First-principles data

Task: estimate the HSE12s result for AuKSe(1 0 0) surface (Cmcm, no. 63) (9.7 Å thick layer).
Answer: computed band gap 2.57 eV

Task: estimate the DFT-PBEsol result for Cu3Ba2O5 (Cmmm, no. 65).
Answer: volume 14.6 Å³ per atom

Task: estimate the optPBE-vdW result for Cd at the Ag position in chalcopyrite silver aluminum sulfide (1/8 substitution) (remark: doubtful: it includes the strain energy of another functional's geometry).
Answer: substitution energy 0.83 eV

Task: estimate the r²SCAN+rVV10 result for Ga4Ag2Sc3(0 0 1) surface (C2/m, no. 12) (7.3 Å thick layer).
Answer: density of states within about 0.2 eV of the Fermi level 0.633 states/eV per atom

Q: What does r²SCAN+SOC give for Sb at the As position in ZnCa2NAs (P4/mmm, no. 123) (1/6 substitution)?
A: The density of states within about 0.4 eV of the Fermi level is 0.095 states/eV per atom.

Task: estimate the hybrid DFT (HSE06) result for the (010) surface of Sr5CaZn6 (Cmmm) (8.0 Å film).
Answer: density of states within about 0.2 eV of the Fermi level 0.751 states/eV per atom

Task: estimate the PBEsol+DMFT result for Ti at the Nb position in NbFeGe2 (P4/nmm, no. 129) (1/8 substitution).
Answer: largest lasting moment of a d shell in the paramagnet 1.927 μB and largest instantaneous moment of a d shell 2.395 μB

Q: What does PET-OMat-S (machine-learned potential) give for Cl at the Te position (next to 2 Ba, 1 Ca and 3 Sr) in CaSr2BaTe4 (P2/m, no. 10) (1/16 substitution)?
A: The substitution energy is -0.77 eV.

Task: estimate the v2-sregTM result for PtAu4Ag (Cmc21).
Answer: density of states within about 0.4 eV of the Fermi level 0.350 states/eV per atom

Task: estimate the DFT (r2SCAN) result for Te substituting for P in pyrite-type PtP2 (Pa-3) (1 in 32).
Answer: substitution energy 2.61 eV

Q: What does DFT (r2SCAN) give for SnPb2SSe2(1 0 0) surface (Imm2, no. 44) (8.5 Å thick layer)?
A: The ionization potential is 4.55 eV.

Q: What does hybrid DFT (HSE06) give for a neutral Ge vacancy (next to 4 Ge, 2 Ta and 2 Ti) in TiTaCu2Ge4 (P4mm) (32-atom cell)?
A: The density of states within about 0.4 eV of the Fermi level is 0.256 states/eV per atom.

Q: What does hybrid DFT (HSE06) give for AgSb3(11-20) surface (R-3m, no. 166) (12.6 Å thick layer)?
A: The computed band gap is 0.00 eV.

Task: estimate the DFT-PBEsol result for Rb2Si2Se5 (C2/c, no. 15).
Answer: lattice constant a 16.12 Å, lattice constant b 15.92 Å, lattice constant c 9.271 Å and β of the conventional cell 101.7 °

Q: What does HSEsol give for IrNaRb2Cl6 (P-3m1, no. 164)?
A: The computed smallest direct gap is 3.692 eV.

Task: estimate the DFT-PBEsol result for Cd at the Al position (next to 11 Mo and 1 Nb) in Al4Mo11Nb (Amm2, no. 38) (1/8 substitution).
Answer: density of states within about 0.4 eV of the Fermi level 0.435 states/eV per atom

Task: estimate the PBEsol+DMFT result for a neutral Ti-on-Al antisite in TiAgAl2 (P4/mmm) (32-atom cell).
Answer: largest lasting moment of a d shell in the paramagnet 0.389 μB and largest instantaneous moment of a d shell 1.696 μB

Task: estimate the DFT (LDA) result for MoYO4 (I4_1/amd, no. 141).
Answer: density of states within about 0.4 eV of the Fermi level 0.598 states/eV per atom, spin polarisation near the Fermi level 40.49 % and largest spin moment on one atom 0.661 μB

Q: What does r²SCAN+SOC give for Pt at the Ag position in In4AgAu (P4/mmm, no. 123) (1/4 substitution)?
A: The substitution energy is -1.58 eV.

Task: estimate the DFT-PBEsol result for Mg2SnSiN4 (I-42m).
Answer: bulk modulus 157 GPa

Task: estimate the DFT-PBEsol result for AgNa2PO4 (I-42m, no. 121).
Answer: elastic constant C13 50.02 GPa, elastic constant C33 86.39 GPa, elastic constant C44 24.17 GPa, Poisson's ratio (Hill average) 0.355, longitudinal speed of sound in a polycrystal 5.011 km/s and transverse speed of sound in a polycrystal 2.373 km/s

Task: estimate the DFT (r2SCAN) result for Ir5Ru(1 1 0) surface (P4/mmm, no. 123) (3.8 Å thick layer).
Answer: work function 5.68 eV

Task: estimate the PET-OMAD-S (machine-learned potential) result for TiHfN2 (P6_3/mmc, no. 194).
Answer: lowest optical phonon at the zone centre (negative if imaginary) 80.14 cm⁻¹

Q: What does DFT (r2SCAN) give for Pb at the Al position (site 1 of 5) in Al5In2As6Sb (Cm, no. 8) (1/10 substitution)?
A: The substitution energy is 1.84 eV.